When a Ta(Si) center in diamond cubic silicon (charge 0, spin 1/2, about D2d symmetry, nucleus: Si with 4 Si at 2.36 Å, 6.66 Å from the atom with the most spin, mean of 8 alike) is calculated with r2SCAN on HSE06 geometries (remark: the isotropic part lacks core polarization), the isotropic ²⁹Si hyperfine coupling a is -1.89 MHz and the axial ²⁹Si hyperfine coupling b (A∥ = a + 2b) is -0.06 MHz.
When the reaction Ni(tmeda)Cl2* → Ni(CH3N(CH2)CH2CH2N(CH3)CH3)Cl2* + H* on Al/Ni-terminated NiAl(110) precovered with 12.2 Al per nm² (1.64 nm² cell, tmeda: tetramethylethylenediamine) is calculated with harmonic transition-state theory on optB88-vdW//rev-vdW-DF2 (remark: the same calculation in rev-vdW-DF2 missed its lab check on clean surfaces' barriers; an adsorbed state may be short-lived; it may split as it lands; only an estimate, as no saddle converged; may be too fast, as any rise to the separated fragments isn't counted), the log10 of the forward rate constant in s⁻¹ (200 °C) is 4.8, the log10 of the forward rate constant in s⁻¹ (300 °C) is 6.0 and the log10 of the forward rate constant in s⁻¹ (400 °C) is 6.9.
We ran RPBE//r2SCAN+rVV10 on the ligand transfer F* + SiCl2(CH3)2 → Cl* + SiFCl(CH3)2, which hands Cl to a top Y atom (originally bonded to 3 O and 3 F) on fluorinated bixbyite Y2O3(111), with 3.1 F per nm² (1.94 nm² cell) (remark: not checked against measurements) and found that its adsorption energy before reaction (negative if bound) is 0.04 eV, its reaction energy (from the separated reactants to the separated products) is -0.23 eV, its reaction energy (from the separated reactants to the adsorbed products, before desorption) is -0.13 eV and its desorption energy of the gaseous product is -0.11 eV.
When the reaction Ru(EtCp)(dmpd)* → Ru(cyclo[C(CHCH3)CHCHCHCH])(dmpd)* + H* on Ru(0001) precovered with 1.3 dmpd per nm² (1.59 nm² cell, dmpd: 2,4-dimethylpentadienyl) is calculated with optB88-vdW//rev-vdW-DF2 (remark: the same calculation in rev-vdW-DF2 missed its lab check on clean surfaces' barriers), the activation barrier from the adsorbed reactant is 0.73 eV.
When an In atom (bonded to 6 O at 2.07 to 2.25 Å) in InGaZnO4 in a low-density amorphous state at 5.53 g/cm³ (quenched sample no. 5, free of defects) is calculated with LAK on r2SCAN geometries (remark: such values missed their lab check, which had only other elements; a learned potential made the glass; the sign means little, as η is near 1), the quadrupole coupling C_Q of ¹¹⁵In is -151 MHz.
We ran scalar-relativistic r2SCAN on an isolated pair of neutral I and Hg atoms (lowest electronic state found, the interaction energy over the bare nuclei's repulsion) (remark: not checked against measurements) and found that its screening function (0.4 Å apart) is 0.0591, its screening function (0.45 Å apart) is 0.0466, its screening function (0.5 Å apart) is 0.0376, its screening function (0.6 Å apart) is 0.0254, its screening function (0.7 Å apart) is 0.0172 and its screening function (0.8 Å apart) is 0.0119.
We ran PBEsol ΔSCF on r2SCAN geometries on Ga(Zn)-Li(Zn) in B4 zinc oxide (charge 0, atom: Ga with 4 O at 1.84 to 1.89 Å, part of the defect) (remark: such values missed their lab check, which had only other elements) and found that its core-level Ga 2p binding-energy shift (relative to Ga on Zn's site at charge +1) is -0.49 eV.
When a La(Al) center in alpha-alumina [R-3c, #167] (charge +2, spin 1, about C1 symmetry, nucleus: O with 3 Al at 1.87 to 1.95 Å, 1 O at 2.10 Å and 1 La at 2.23 Å, 2.1 Å from the atom with the most spin) is calculated with r2SCAN on HSE06 geometries (remark: in a test radical the isotropic part was over 25% off the all-electron value), the isotropic ¹⁷O hyperfine coupling a is -41.2 MHz and the axial ¹⁷O hyperfine coupling b (A∥ = a + 2b) is -29.5 MHz.
When the gas-phase reaction HfCl4 + SiF(OH)(OSiH3)2 → Hf(OSiF(OSiH3)2)Cl3 + HCl (second reactant: a molecular model of a silanol beside a fluoride; surface modeled: silica) is calculated with transition-state theory with Eckart tunneling on PBE0-D3(BJ)//ωB97X-D3(BJ) (remark: not checked against measurements; another of the model's groups binds in the highest saddle, which may lie too low; overstated, as the saddle lies below the reactants), the log10 of the rate constant in cm³ molecule⁻¹ s⁻¹ (100 °C, high-pressure limit) is -15.7, the log10 of the rate constant in cm³ molecule⁻¹ s⁻¹ (200 °C, high-pressure limit) is -15.9, the log10 of the rate constant in cm³ molecule⁻¹ s⁻¹ (300 °C, high-pressure limit) is -15.9 and the log10 of the rate constant in cm³ molecule⁻¹ s⁻¹ (400 °C, high-pressure limit) is -15.9.
When Ca4In2N [I41/amd] (r2SCAN structure) is calculated with LAK + Boltzmann transport with a constant mean free path (remark: not checked against measurements), the transverse orbital magnetoresistance Δρ/ρ (averaged over three axes, with field times mean free path at 100 T nm) is 2.1 %, the transverse orbital magnetoresistance Δρ/ρ (averaged over three axes, with field times mean free path at 1000 T nm) is 46 %, the longitudinal orbital magnetoresistance Δρ/ρ (averaged over three axes, with field times mean free path at 100 T nm) is 0.21 % and the longitudinal orbital magnetoresistance Δρ/ρ (averaged over three axes, with field times mean free path at 1000 T nm) is 1.5 %.
When HfCl4 adsorbed on a full inhibitor layer of acetic acid (bound by AcOH + OH* → C2H3O2* + H2O; 6.7 per nm²), less one molecule per cell, on a-HfO2 slab with 6.7 surface OH per nm² (lateral cell area 1.19 nm², under 10 Pa of gas) is calculated with transition-state theory on r2SCAN+rVV10 (remark: not checked against measurements; one patch of a glass that a learned potential made; with estimated vibrations), the log10 of the equilibrium fractional coverage by the intact molecule, ignoring reactions (250 °C) is 0.0.
We ran r2SCAN+rVV10 on H substituting for O at the 180° domain wall on (100) in ferroelectric orthorhombic (Pca2_1) HfO2 (with the tetragonal pattern reversed and the polar layers in register, charge +1, defect at (0.25, 0.75, 0.25) of the non-polar parent's cell, 3-fold O site, one defect per 51 Å² of wall) (remark: not checked against measurements; uncorrected for its images' field, which can attract the wall) and found that its size of its energy difference between the two domains is 0.000 eV.